Within r²SCAN with HSE06 band edges, a Bᵢ center in alpha-gallium sesquioxide in R-3c (remark: a lower state may be missing) is found to have a maximum stable charge state of 3 e and a lowest stable net charge of 0.00 e. the gas-phase reaction Mn(iPr-fmd)2 → Mn(iPr-fmd) + iPr-fmd (iPr-fmd: N,N'-diisopropylformamidinato) was studied in PBE0-D3(BJ) (remark: not checked against measurements), where its ΔH_diss(298 K) of the bond equals 382.4 kJ/mol and its ΔrS(298 K, 1 bar) equals 206 J/(mol K). Within r2SCAN, a P_Al center in aluminium in Fm-3m (remark: the same calculation in PBEsol missed its lab check) is found to have an elastic dipole P, with P_ij = P δ_ij (positive for expansion of the host) of -1.2 eV. Within r2SCAN, a Zn atom (bonded to 4 O; 3.95 Å from the defect) at an O vacancy holding one H (charge +1; as H on metal; the missing O was bonded to 4 Zn; nearest metals Zn at 2.0 Å, Zn at 2.1 Å, Zn at 2.2 Å, Zn at 2.6 Å and Zn at 3.6 Å) in a-In-Zn-O (cation ratio In:Zn = 1:5) (remark: such values missed their lab check; a learned potential made the glass; includes a lasting rearrangement of the glass) is found to have a ⁶⁷Zn NQCC (C_Q) of -21.1 MHz and a quadrupole asymmetry parameter η of 0.84.